First-principles data

MACE-MPA-0 (machine-learned potential) gives Ti₂NbGe₂ in P4/mbm (remark: without LO-TO splitting) a highest phonon wavenumber at q = 0 (without LO–TO splitting) of 262 cm⁻¹.